Simulation summary

a 5-layer stack of MoS2 in AbA BcB CaC BcB CbC stacking (sites lettered from the bottom, anions in capitals) was studied in rev-vdW-DF2 (remark: not checked against measurements; this method probably binds layers somewhat too strongly), where its interlayer binding energy (per interface) equals 22.69 meV/Å².